Computed values

Br4CaSn (C2/m, No. 12)
functional: HSEsol
calculated band gap: 3.17 eV

SiC (carborundum) (Pmm2, No. 25)
functional: evGW0@PBEsol
calculated band gap: 1.27 eV
experiment: SiC (6H): band gap 3.0 eV (indirect, approximate)

ScTiZr6Cu4 (I4mm), -1.2% biaxial strain in the (001) plane
functional: BEEF-vdW
calculated band gap: 0.00 eV

Ca3N2 (tricalcium dinitride) (P-3m1, No. 164), +2.4% biaxial (10-10) strain at constant perpendicular cell length
functional: SOGGA
calculated band gap: 1.46 eV
experiment: unstrained Ca3N2 (α, anti-bixbyite, Ia-3): band gap 1.55 eV